| Formula | Case | Theory | Remark | log10 of the equilibrium fractional coverage by the intact molecule at 250 °C, ignoring reactions |
|---|---|---|---|---|
| amorphous SiO2 after drying, with exposed, strained Si and a free OH coverage of 1.4 per nm² | MoOCl4 adsorbed, in-plane cell area 1.45 nm², pressure of the gas 10 Pa | transition-state theory on optB88-vdW//r2SCAN+rVV10 | not checked against measurements; one patch of a glass that a learned potential made; the slab has a lower form | -5.8 |